{"compound": "Sr3BN3", "space_group": "P4/mmm, #123", "method": "r2SCAN meta-GGA", "2p-projected electron count per B site in the occupied bands": 1.6, "normalized first moment of the occupied B 2p projected density of states about the VBM [eV]": -4.82, "2p-projected electron count per N site in the occupied bands": 4.6, "normalized first moment of the occupied N 2p projected density of states about the VBM [eV]": -2.87}
{"compound": "Ba3AcSb3", "space_group": "Cc, #9", "method": "r²SCAN+rVV10", "5p-projected electron count per Ba site in the occupied bands": 6.0, "normalized first moment of the occupied Ba 5p projected density of states about the VBM [eV]": -13.52, "6d-projected electron count per Ac site in the occupied bands": 2.0, "5f-projected electron count per Ac site in the occupied bands": 0.4, "normalized first moment of the occupied Ac 5f projected density of states about the VBM [eV]": -1.93, "5s-projected electron count per Sb site in the occupied bands": 1.7}
{"compound": "NbVRh2", "space_group": "P4/mmm, #123", "method": "r2SCAN meta-GGA", "4d-projected electron count per Nb site in the occupied bands": 4.2, "DOS-weighted average of E − EF over occupied Nb 4d states [eV]": -2.47, "3d-projected electron count per V site in the occupied bands": 3.8, "DOS-weighted average of E − EF over occupied V 3d states [eV]": -2.40, "4d-projected electron count per Rh site in the occupied bands": 8.2, "DOS-weighted average of E − EF over occupied Rh 4d states [eV]": -3.30}
{"compound": "KMg2(HPO4)(PO4)·15H2O", "space_group": "P1", "method": "r²SCAN+rVV10", "2p-projected electron count per O site in the occupied bands": 5.1, "normalized first moment of the occupied O 2p projected density of states about the VBM [eV]": -3.29}
{"compound": "Ca2Rh5GaGe2", "space_group": "P4/mbm, #127", "method": "r2SCAN meta-GGA", "4s-projected electron count per Ge site in the occupied bands": 1.4, "DOS-weighted average of E − EF over occupied Ge 4s states [eV]": -9.84, "4p-projected electron count per Ge site in the occupied bands": 2.8, "DOS-weighted average of E − EF over occupied Ge 4p states [eV]": -4.08}
{"compound": "C6H4KN3O3S", "space_group": "P212121", "method": "r²SCAN+rVV10", "2p-projected electron count per N site in the occupied bands": 3.0, "normalized first moment of the occupied N 2p projected density of states about the VBM [eV]": -5.51, "1s-projected electron count per H site in the occupied bands": 0.7, "normalized first moment of the occupied H 1s projected density of states about the VBM [eV]": -5.80, "3p-projected electron count per S site in the occupied bands": 1.5, "normalized first moment of the occupied S 3p projected density of states about the VBM [eV]": -6.50}
{"compound": "K4Na2Pd(HIO6)2·8H2O", "space_group": "P-1, #2", "method": "r2SCAN meta-GGA", "3p-projected electron count per K site in the occupied bands": 6.0, "normalized first moment of the occupied K 3p projected density of states about the VBM [eV]": -12.56, "4d-projected electron count per Pd site in the occupied bands": 8.5, "normalized first moment of the occupied Pd 4d projected density of states about the VBM [eV]": -1.42, "1s-projected electron count per H site in the occupied bands": 0.4, "normalized first moment of the occupied H 1s projected density of states about the VBM [eV]": -7.66}
{"compound": "CaNi4Sn12", "space_group": "Im-3, #204", "method": "r2SCAN meta-GGA", "3d-projected electron count per Ni site in the occupied bands": 8.9, "DOS-weighted average of E − EF over occupied Ni 3d states [eV]": -2.08, "5s-projected electron count per Sn site in the occupied bands": 1.6, "DOS-weighted average of E − EF over occupied Sn 5s states [eV]": -7.03, "5p-projected electron count per Sn site in the occupied bands": 2.6, "DOS-weighted average of E − EF over occupied Sn 5p states [eV]": -2.94}
{"compound": "TaMnRh2", "space_group": "I4/mmm", "method": "r2SCAN meta-GGA", "5d-projected electron count per Ta site in the occupied bands": 3.8, "DOS-weighted average of E − EF over occupied Ta 5d states [eV]": -3.34, "3d-projected electron count per Mn site in the occupied bands": 5.4, "DOS-weighted average of E − EF over occupied Mn 3d states [eV]": -3.31, "4d-projected electron count per Rh site in the occupied bands": 8.3, "DOS-weighted average of E − EF over occupied Rh 4d states [eV]": -3.33}
{"compound": "K2Zn(SO4)2·6H2O Tutton salt", "method": "r2SCAN meta-GGA", "3p-projected electron count per K site in the occupied bands": 6.0, "normalized first moment of the occupied K 3p projected density of states about the VBM [eV]": -10.98, "3d-projected electron count per Zn site in the occupied bands": 10, "normalized first moment of the occupied Zn 3d projected density of states about the VBM [eV]": -3.33, "1s-projected electron count per H site in the occupied bands": 0.4, "normalized first moment of the occupied H 1s projected density of states about the VBM [eV]": -6.86}
{"compound": "LiPbPuBr6", "space_group": "P-31c", "method": "r²SCAN+U", "4p-projected electron count per Br site in the occupied bands": 5.4, "normalized first moment of the occupied Br 4p projected density of states about the VBM [eV]": -1.98}
{"compound": "Ca2BiCrO6", "space_group": "P21/m, #11", "method": "r²SCAN+U", "2p-projected electron count per O site in the occupied bands": 5.1, "normalized first moment of the occupied O 2p projected density of states about the VBM [eV]": -2.84}
{"compound": "Ba2PtGa7", "space_group": "P-4m2", "method": "r2SCAN meta-GGA", "5p-projected electron count per Ba site in the occupied bands": 5.9, "DOS-weighted average of E − EF over occupied Ba 5p states [eV]": -13.48, "5d-projected electron count per Pt site in the occupied bands": 9.1, "DOS-weighted average of E − EF over occupied Pt 5d states [eV]": -3.07, "4s-projected electron count per Ga site in the occupied bands": 1.1, "DOS-weighted average of E − EF over occupied Ga 4s states [eV]": -6.38}
{"compound": "RbMgMnCl6", "space_group": "C2, #5", "method": "r²SCAN+U+rVV10", "4p-projected electron count per Rb site in the occupied bands": 6.0, "normalized first moment of the occupied Rb 4p projected density of states about the VBM [eV]": -9.01, "3d-projected electron count per Mn site in the occupied bands": 5.0, "normalized first moment of the occupied Mn 3d projected density of states about the VBM [eV]": -3.76, "3p-projected electron count per Cl site in the occupied bands": 5.6, "normalized first moment of the occupied Cl 3p projected density of states about the VBM [eV]": -2.02}
{"compound": "CsRbSrF4", "space_group": "I4mm, #107", "method": "r2SCAN meta-GGA", "5p-projected electron count per Cs site in the occupied bands": 5.9, "normalized first moment of the occupied Cs 5p projected density of states about the VBM [eV]": -5.14, "4p-projected electron count per Rb site in the occupied bands": 6.0, "normalized first moment of the occupied Rb 4p projected density of states about the VBM [eV]": -7.76, "2p-projected electron count per F site in the occupied bands": 5.8, "normalized first moment of the occupied F 2p projected density of states about the VBM [eV]": -0.73}
{"compound": "Sr6Mg2N", "space_group": "Fm-3m", "method": "r2SCAN meta-GGA", "2p-projected electron count per N site in the occupied bands": 4.9, "DOS-weighted average of E − EF over occupied N 2p states [eV]": -2.48}
{"compound": "Pt2RhIn", "space_group": "I4/mmm", "method": "r2SCAN meta-GGA", "5d-projected electron count per Pt site in the occupied bands": 9.0, "DOS-weighted average of E − EF over occupied Pt 5d states [eV]": -3.44, "4d-projected electron count per Rh site in the occupied bands": 8.3, "DOS-weighted average of E − EF over occupied Rh 4d states [eV]": -2.42, "5s-projected electron count per In site in the occupied bands": 1.1, "DOS-weighted average of E − EF over occupied In 5s states [eV]": -6.98}
{"compound": "Ba3Ir4Zn2", "space_group": "C2/m, #12", "method": "r2SCAN meta-GGA", "5p-projected electron count per Ba site in the occupied bands": 6.0, "DOS-weighted average of E − EF over occupied Ba 5p states [eV]": -13.93, "5d-projected electron count per Ir site in the occupied bands": 8.3, "DOS-weighted average of E − EF over occupied Ir 5d states [eV]": -2.69, "3d-projected electron count per Zn site in the occupied bands": 10, "DOS-weighted average of E − EF over occupied Zn 3d states [eV]": -7.48}
{"compound": "TiRhZn2", "space_group": "Pmmn, #59", "method": "r2SCAN meta-GGA", "3d-projected electron count per Ti site in the occupied bands": 3.1, "DOS-weighted average of E − EF over occupied Ti 3d states [eV]": -2.02, "4d-projected electron count per Rh site in the occupied bands": 8.5, "DOS-weighted average of E − EF over occupied Rh 4d states [eV]": -2.87, "3d-projected electron count per Zn site in the occupied bands": 9.9, "DOS-weighted average of E − EF over occupied Zn 3d states [eV]": -7.52}
{"compound": "TaNiPd6", "space_group": "I4/mmm, #139", "method": "r2SCAN meta-GGA", "5d-projected electron count per Ta site in the occupied bands": 3.7, "DOS-weighted average of E − EF over occupied Ta 5d states [eV]": -3.72, "3d-projected electron count per Ni site in the occupied bands": 8.9, "DOS-weighted average of E − EF over occupied Ni 3d states [eV]": -1.66, "4d-projected electron count per Pd site in the occupied bands": 9.3, "DOS-weighted average of E − EF over occupied Pd 4d states [eV]": -3.07}
{"compound": "LaMnGaO5", "space_group": "Pbam, #55", "method": "r²SCAN+U", "4s-projected electron count per Ga site in the occupied bands": 0.5, "normalized first moment of the occupied Ga 4s projected density of states about the VBM [eV]": -5.47, "4p-projected electron count per Ga site in the occupied bands": 0.7, "normalized first moment of the occupied Ga 4p projected density of states about the VBM [eV]": -3.32, "2p-projected electron count per O site in the occupied bands": 4.9, "normalized first moment of the occupied O 2p projected density of states about the VBM [eV]": -2.25}
{"compound": "Y8PtIn2", "space_group": "C2/m, #12", "method": "r2SCAN meta-GGA", "5p-projected electron count per In site in the occupied bands": 2.6, "DOS-weighted average of E − EF over occupied In 5p states [eV]": -1.74}
{"compound": "VFeRuSi", "space_group": "F-43m, #216", "method": "r2SCAN meta-GGA", "3p-projected electron count per Si site in the occupied bands": 3.0, "DOS-weighted average of E − EF over occupied Si 3p states [eV]": -4.90}
{"compound": "LaNi2AsN", "space_group": "Cmcm, #63", "method": "r2SCAN meta-GGA", "4s-projected electron count per As site in the occupied bands": 1.6, "DOS-weighted average of E − EF over occupied As 4s states [eV]": -12.14, "4p-projected electron count per As site in the occupied bands": 3.7, "DOS-weighted average of E − EF over occupied As 4p states [eV]": -4.49, "2p-projected electron count per N site in the occupied bands": 4.0, "DOS-weighted average of E − EF over occupied N 2p states [eV]": -3.21}
{"compound": "K3AcU2O9", "space_group": "P-3m1, #164", "method": "r2SCAN meta-GGA", "6d-projected electron count per U site in the occupied bands": 1.7, "normalized first moment of the occupied U 6d projected density of states about the VBM [eV]": -3.06, "5f-projected electron count per U site in the occupied bands": 2.5, "normalized first moment of the occupied U 5f projected density of states about the VBM [eV]": -1.89, "2p-projected electron count per O site in the occupied bands": 4.6, "normalized first moment of the occupied O 2p projected density of states about the VBM [eV]": -1.91}
{"compound": "K2MgPu3O12", "space_group": "P-1, #2", "method": "r²SCAN+U", "3p-projected electron count per K site in the occupied bands": 6.0, "normalized first moment of the occupied K 3p projected density of states about the VBM [eV]": -12.61, "6d-projected electron count per Pu site in the occupied bands": 1.6, "normalized first moment of the occupied Pu 6d projected density of states about the VBM [eV]": -3.65, "5f-projected electron count per Pu site in the occupied bands": 4.7, "normalized first moment of the occupied Pu 5f projected density of states about the VBM [eV]": -2.16}
{"compound": "ordered Cu3Ta0.6Nb0.4S4", "space_group": "P-42m, #111", "method": "r2SCAN meta-GGA", "3d-projected electron count per Cu site in the occupied bands": 9.7, "normalized first moment of the occupied Cu 3d projected density of states about the VBM [eV]": -2.08, "5d-projected electron count per Ta site in the occupied bands": 4.0, "4d-projected electron count per Nb site in the occupied bands": 4.2, "3p-projected electron count per S site in the occupied bands": 4.6, "normalized first moment of the occupied S 3p projected density of states about the VBM [eV]": -3.54}
{"compound": "C10H14MnN4O8", "space_group": "P-1, #2", "method": "r²SCAN+rVV10", "2p-projected electron count per N site in the occupied bands": 3.0, "normalized first moment of the occupied N 2p projected density of states about the VBM [eV]": -5.81, "1s-projected electron count per H site in the occupied bands": 0.5, "normalized first moment of the occupied H 1s projected density of states about the VBM [eV]": -8.17}
{"compound": "LiTlTcF6", "space_group": "P-31c, #163", "method": "r2SCAN meta-GGA", "2p-projected electron count per F site in the occupied bands": 5.6, "normalized first moment of the occupied F 2p projected density of states about the VBM [eV]": -4.14}
{"compound": "C12H8O4", "space_group": "P-1, #2", "method": "r²SCAN+rVV10", "2p-projected electron count per C site in the occupied bands": 2.6, "normalized first moment of the occupied C 2p projected density of states about the VBM [eV]": -4.92, "1s-projected electron count per H site in the occupied bands": 0.6, "normalized first moment of the occupied H 1s projected density of states about the VBM [eV]": -6.20, "2p-projected electron count per O site in the occupied bands": 4.6, "normalized first moment of the occupied O 2p projected density of states about the VBM [eV]": -4.45}
{"compound": "LiTl2UCl6", "space_group": "P21/c, #14", "method": "r²SCAN+U", "3p-projected electron count per Cl site in the occupied bands": 5.5, "normalized first moment of the occupied Cl 3p projected density of states about the VBM [eV]": -4.11}
{"compound": "RbSrNpBr6", "space_group": "P-31c, #163", "method": "r²SCAN+U", "4p-projected electron count per Rb site in the occupied bands": 6.0, "normalized first moment of the occupied Rb 4p projected density of states about the VBM [eV]": -10.32, "6d-projected electron count per Np site in the occupied bands": 1.7, "5f-projected electron count per Np site in the occupied bands": 4.2, "normalized first moment of the occupied Np 5f projected density of states about the VBM [eV]": -0.29, "4p-projected electron count per Br site in the occupied bands": 5.5}